molysite (FeCl3) (R-3): calculated and measured properties

### Debye temperature
| source | value | notes |
|---|---|---|
| r2SCAN+U+rVV10 | 235 K | calculated |
| measured | 360 K | calorimetric, specific heat |
| measured | 225 K | effective value, from Fe-57 recoil-free fraction, Mössbauer Debye-Waller factor |

### Lattice constant a
| source | value | notes |
|---|---|---|
| rVV10 | 6.119 Å | calculated |
| measured | 6.065 Å | BiI3 type, 4 K |

### Cohesive energy
| source | value | notes |
|---|---|---|
| r2SCAN meta-GGA | 3.23 eV/atom | calculated |
| r2SCAN+rVV10 | 3.37 eV/atom | calculated |
| measured | 3.05 eV per atom | heats of formation |
| measured | 1180.8 kJ/mol, or 3.0595 eV per atom | 298 K |
| measured | 277 kcal/mol, or 3 eV per atom | 298 K |

### Formation energy
| source | value | notes |
|---|---|---|
| r2SCAN+U | -1.047 eV/atom | calculated |
| r2SCAN meta-GGA | -1.094 eV/atom | calculated |
| r2SCAN+U+rVV10 | -1.055 eV/atom | calculated |
| r2SCAN+rVV10 | -1.153 eV/atom | calculated |
| measured | -96.4 kcal/mol, or -1.05 eV/atom | formation enthalpy, 291 K |
| measured | -95.46 kcal/mol, or -1.035 eV/atom | formation enthalpy, BiI3 type, 298 K |